HSE06 + SOC predicts that 2H-LiNbS₂ (P6₃/mmc) has a undoped carriers of each sign (600 K) of 1.3e+15 per cm³ and a undoped carriers of each sign (900 K) of 1e+17 per cm³.

r2SCAN + SOC gives BaAg₂SnSe₂S₂ (C2) (remark: The undoped crystal's own electrons and holes change the coefficient by 10 μV/K or more up to 10¹⁸ per cm³ at 900 K, and the second set's often at heavier doping and lower temperature too. Those values hang on the gap, and on giving electrons and holes the same relaxation time. r2SCAN usually makes a gap too narrow. HSE06 gives these bands a gap of 1.10 eV) a undoped carriers of each sign (300 K) of 6.1e+13 per cm³, a undoped carriers of each sign (600 K) of 5.6e+16 per cm³ and a undoped carriers of each sign (900 K) of 7.8e+17 per cm³.

r2SCAN + SOC gives Cu₂CdSiSe₂S₂ (Fmm2) (remark: The undoped crystal's own electrons and holes change the coefficient by 10 μV/K or more up to 10¹⁸ per cm³ at 900 K, and the second set's often at heavier doping and lower temperature too. Those values hang on the gap, and on giving electrons and holes the same relaxation time. r2SCAN usually makes a gap too narrow. HSE06 gives these bands a gap of 1.86 eV) a undoped carriers of each sign (600 K) of 1.1e+15 per cm³ and a undoped carriers of each sign (900 K) of 8.4e+16 per cm³.

r2SCAN + SOC predicts that ZnIn₄P₄S (R3m) (remark: The undoped crystal's own electrons and holes change the coefficient by 10 μV/K or more up to 10¹⁸ per cm³ at 900 K, and the second set's often at heavier doping and lower temperature too. Those values hang on the gap, and on giving electrons and holes the same relaxation time. r2SCAN usually makes a gap too narrow. HSE06 gives these bands a gap of 1.36 eV) has a undoped carriers of each sign (600 K) of 9.8e+14 per cm³ and a undoped carriers of each sign (900 K) of 4.6e+16 per cm³.

hybrid DFT (HSE06) gives TlTbSe2 (R-3m) a undoped carriers of each sign (900 K) of 1.9e+15 per cm³.

r2SCAN + SOC gives ordered Hg₀.₅Cd₀.₅O (R3̄m) (remark: The undoped crystal's own electrons and holes change the coefficient by 10 μV/K or more up to 10¹⁹ per cm³ at 900 K, and the second set's often at heavier doping and lower temperature too. Those values hang on the gap, and on giving electrons and holes the same relaxation time. r2SCAN usually makes a gap too narrow. HSE06 gives these bands a gap of 1.96 eV) a undoped carriers of each sign (600 K) of 1.2e+16 per cm³ and a undoped carriers of each sign (900 K) of 4.9e+17 per cm³.

r2SCAN + SOC gives PtBe5 (F-43m) (remark: The undoped crystal's own electrons and holes change the coefficient by 10 μV/K or more up to 10¹⁹ per cm³ at 300 K, up to 10²⁰ at 600 K and up to 10²⁰ at 900 K, and the second set's often at heavier doping and lower temperature too. Those values hang on the gap, and on giving electrons and holes the same relaxation time. HSE06 gives these bands a gap of 0.31 eV) a undoped carriers of each sign (300 K) of 4.8e+18 per cm³, a undoped carriers of each sign (600 K) of 4.5e+19 per cm³ and a undoped carriers of each sign (900 K) of 1.3e+20 per cm³.

r2SCAN + SOC predicts that Zn2Si2As3P (C2) has a undoped carriers of each sign (900 K) of 1.3e+16 per cm³.

r2SCAN + SOC predicts that Ag₂SnTe₃ (Cmc2₁) (remark: The undoped crystal's own electrons and holes change the coefficient by 10 μV/K or more up to 10¹⁸ per cm³ at 300 K, up to 10¹⁹ at 600 K and up to 10²⁰ at 900 K, and the second set's often at heavier doping and lower temperature too. Those values, of which some even have their sign reversed, hang on the gap, and on giving electrons and holes the same relaxation time. r2SCAN usually makes a gap too narrow. HSE06 gives these bands a gap of 0.38 eV) has a undoped carriers of each sign (300 K) of 3.1e+17 per cm³, a undoped carriers of each sign (600 K) of 4.2e+18 per cm³ and a undoped carriers of each sign (900 K) of 2.2e+19 per cm³.

HSE06 + SOC gives AgTeSe₃ (C2/m) a undoped carriers of each sign (300 K) of 4.3e+17 per cm³, a undoped carriers of each sign (600 K) of 7.3e+18 per cm³ and a undoped carriers of each sign (900 K) of 2.7e+19 per cm³.

r2SCAN + SOC gives ordered Mg₀.₅Zn₀.₅Te (P3m1) a undoped carriers of each sign (900 K) of 1e+15 per cm³.

r2SCAN + SOC predicts that In6S7 (P21/m) (remark: The undoped crystal's own electrons and holes change the coefficient by 10 μV/K or more up to 10¹⁸ per cm³ at 600 K and up to 10¹⁹ at 900 K, and the second set's often at heavier doping and lower temperature too. Those values, of which some even have their sign reversed, hang on the gap, and on giving electrons and holes the same relaxation time. r2SCAN usually makes a gap too narrow. HSE06 gives these bands a gap of 0.81 eV) has a undoped carriers of each sign (300 K) of 1.2e+15 per cm³, a undoped carriers of each sign (600 K) of 3.5e+17 per cm³ and a undoped carriers of each sign (900 K) of 3.5e+18 per cm³.

r2SCAN + SOC gives Ba₂Ag₂TeSF₂ (P4mm) a undoped carriers of each sign (900 K) of 2.2e+15 per cm³.

HSE06 + SOC predicts that WMo2Se2S4 (P3m1) has a undoped carriers of each sign (600 K) of 2.7e+15 per cm³ and a undoped carriers of each sign (900 K) of 1.5e+17 per cm³.

r2SCAN + SOC gives Ba₂Ca₂P₂Se (I4/mmm) (remark: The undoped crystal's own electrons and holes change the coefficient by 10 μV/K or more up to 10¹⁸ per cm³ at 600 K and up to 10¹⁹ at 900 K, and the second set's often at heavier doping and lower temperature too. Those values, of which some even have their sign reversed, hang on the gap, and on giving electrons and holes the same relaxation time. r2SCAN usually makes a gap too narrow. HSE06 gives these bands a gap of 1.00 eV) a undoped carriers of each sign (600 K) of 1e+17 per cm³ and a undoped carriers of each sign (900 K) of 1.8e+18 per cm³.

r2SCAN + SOC predicts that IrBr3 (C2/m) has a undoped carriers of each sign (900 K) of 2.8e+16 per cm³.

HSE06 + SOC predicts that Cu₂HgSiSe₂S₂ (C2) has a undoped carriers of each sign (600 K) of 1.8e+14 per cm³ and a undoped carriers of each sign (900 K) of 2.2e+16 per cm³.

r2SCAN + SOC gives Ba₂Mg₂Sb₃ (C2/m) (remark: The undoped crystal's own electrons and holes change the coefficient by 10 μV/K or more up to 10¹⁸ per cm³ at 600 K and up to 10¹⁹ at 900 K, and the second set's often at heavier doping and lower temperature too. Those values hang on the gap, and on giving electrons and holes the same relaxation time. r2SCAN usually makes a gap too narrow. HSE06 gives these bands a gap of 0.68 eV) a undoped carriers of each sign (300 K) of 3.7e+15 per cm³, a undoped carriers of each sign (600 K) of 9.6e+17 per cm³ and a undoped carriers of each sign (900 K) of 7.9e+18 per cm³.

HSE06 + SOC predicts that CsGa₇ (R3̄m) has a undoped carriers of each sign (300 K) of 5.7e+20 per cm³, a undoped carriers of each sign (600 K) of 5.8e+20 per cm³ and a undoped carriers of each sign (900 K) of 6e+20 per cm³.

HSE06 + SOC gives defect chalcopyrite mercury indium selenide a undoped carriers of each sign (900 K) of 5.4e+15 per cm³.

r2SCAN + SOC predicts that CaZnAsF (P4/nmm) has a undoped carriers of each sign (900 K) of 1.3e+16 per cm³.

HSE06 + SOC gives YNiSb (F-43m) a undoped carriers of each sign (300 K) of 1.5e+16 per cm³, a undoped carriers of each sign (600 K) of 1.7e+18 per cm³ and a undoped carriers of each sign (900 K) of 1.1e+19 per cm³.

r2SCAN + SOC predicts that CaAg₂PdF₆ (C2/m) (remark: The undoped crystal's own electrons and holes change the coefficient by 10 μV/K or more up to 10¹⁸ per cm³ at 900 K, and the second set's often at heavier doping and lower temperature too. Those values hang on the gap, and on giving electrons and holes the same relaxation time. r2SCAN usually makes a gap too narrow. HSE06 gives these bands a gap of 3.35 eV; The holes are so heavy that they may hop rather than move in bands, which the calculation assumes) has a undoped carriers of each sign (900 K) of 1.3e+17 per cm³.

HSE06 + SOC gives Ag₂In₂GeSe₆ (Cc) a undoped carriers of each sign (900 K) of 1.3e+16 per cm³.

r2SCAN + SOC predicts that wurtzite gallium phosphide has a undoped carriers of each sign (900 K) of 3.3e+15 per cm³.

HSE06 + SOC gives In₃AsSe₃ (Pmn2₁) a undoped carriers of each sign (600 K) of 1.3e+15 per cm³ and a undoped carriers of each sign (900 K) of 6.3e+16 per cm³.

r2SCAN + SOC predicts that Sr₂PtTiO₆ (I4/m) (remark: The undoped crystal's own electrons and holes change the coefficient by 10 μV/K or more up to 10¹⁸ per cm³ at 900 K, and the second set's often at heavier doping and lower temperature too. Those values hang on the gap, and on giving electrons and holes the same relaxation time. r2SCAN usually makes a gap too narrow. HSE06 gives these bands a gap of 2.48 eV) has a undoped carriers of each sign (600 K) of 1.6e+15 per cm³ and a undoped carriers of each sign (900 K) of 1.9e+17 per cm³.

r2SCAN + SOC predicts that yttrium platinum antimonide (F4̄3m) (remark: The undoped crystal's own electrons and holes change the coefficient by 10 μV/K or more up to 10¹⁸ per cm³ at 600 K and up to 10¹⁹ at 900 K, and the second set's often at heavier doping and lower temperature too. Those values hang on the gap, and on giving electrons and holes the same relaxation time. HSE06 gives these bands a gap of 0.58 eV) has a undoped carriers of each sign (300 K) of 8.8e+15 per cm³, a undoped carriers of each sign (600 K) of 7.2e+17 per cm³ and a undoped carriers of each sign (900 K) of 6e+18 per cm³.

HSE06 + SOC predicts that Ca6AlN5 (P63/mcm) has a undoped carriers of each sign (900 K) of 1.4e+16 per cm³.

r2SCAN + SOC gives MgBeSi₂P₄ (I4̄) a undoped carriers of each sign (900 K) of 6.6e+15 per cm³.

r2SCAN + SOC predicts that Cu₂ZnGeSe₂S₂ (Pmn2₁) (remark: The undoped crystal's own electrons and holes change the coefficient by 10 μV/K or more up to 10¹⁸ per cm³ at 600 K and up to 10¹⁹ at 900 K, and the second set's often at heavier doping and lower temperature too. Those values, of which some even have their sign reversed, hang on the gap, and on giving electrons and holes the same relaxation time. r2SCAN usually makes a gap too narrow. HSE06 gives these bands a gap of 1.45 eV) has a undoped carriers of each sign (600 K) of 4.6e+16 per cm³ and a undoped carriers of each sign (900 K) of 8.7e+17 per cm³.

r2SCAN + SOC gives zirconium pentatelluride (Cm) (remark: The undoped crystal's own electrons and holes change the coefficient by 10 μV/K or more up to 10¹⁸ per cm³ at 300 K, up to 10¹⁹ at 600 K and up to 10²⁰ at 900 K, and the second set's often at heavier doping and lower temperature too. Those values hang on the gap, and on giving electrons and holes the same relaxation time. r2SCAN usually makes a gap too narrow. HSE06 gives these bands a gap of 0.29 eV) a undoped carriers of each sign (300 K) of 1.7e+17 per cm³, a undoped carriers of each sign (600 K) of 5.3e+18 per cm³ and a undoped carriers of each sign (900 K) of 2.5e+19 per cm³.